Simulation summary

formula, symmetry, case, theory, result
hexagonal gallium monophosphide, -, -, DFT-PBE, lowest Γ-point phonon frequency excluding acoustic modes (imaginary reported as negative) 74.66 cm-1
LiCaZn2, F-43m, -, DFT-PBEsol, lowest Γ-point phonon frequency excluding acoustic modes (imaginary reported as negative) 104.6 cm-1
ScInN2, R-3m, "-2.25% uniaxial strain along [0001], other dimensions held", DFT-PBEsol, lowest Γ-point phonon frequency excluding acoustic modes (imaginary reported as negative) 146.7 cm-1; mean electronic dielectric constant ε∞ 8.994
scandium yttrium aluminum nitride Sc4YAlN6, "C2/m, #12", -, DFT-PBE, lowest Γ-point phonon frequency excluding acoustic modes (imaginary reported as negative) -54.86 cm-1
Ca3CTe, Pm-3m, -, DFT (LDA), lowest Γ-point phonon frequency excluding acoustic modes (imaginary reported as negative) 86.79 cm-1
bismuth antimonide Bi3Sb, "Pm, #6", -, DFT-PBEsol, lowest Γ-point phonon frequency excluding acoustic modes (imaginary reported as negative) 23.12 cm-1
In2AlAsSb2, P3m1, "+3% biaxial strain in the (0001) plane, other dimensions held", PET-OMat-S (machine-learned potential), lowest Γ-point phonon frequency excluding acoustic modes (imaginary reported as negative) 36.24 cm-1
HfSiC2, R3m, -, DFT-PBE, lowest Γ-point phonon frequency excluding acoustic modes (imaginary reported as negative) 131.2 cm-1; mean electronic dielectric constant ε∞ 11.86; direction-averaged n(0) 3.443
CdZnSSe, "P3m1, #156", at 6 GPa, DFT (LDA), lowest Γ-point phonon frequency excluding acoustic modes (imaginary reported as negative) 29.72 cm-1
Al2Pb intermetallic, "Fm-3m, #225", -, DFT-r2SCAN, lowest Γ-point phonon frequency excluding acoustic modes (imaginary reported as negative) 140.9 cm-1
Al5N4As, "I-4, #82", -, DFT-r2SCAN, lowest Γ-point phonon frequency excluding acoustic modes (imaginary reported as negative) 208.6 cm-1; mean electronic dielectric constant ε∞ 5.555; direction-averaged n(0) 2.357
HfTaMo2 intermetallic, "P4/mmm, #123", -, DFT-PBEsol, lowest Γ-point phonon frequency excluding acoustic modes (imaginary reported as negative) 93.14 cm-1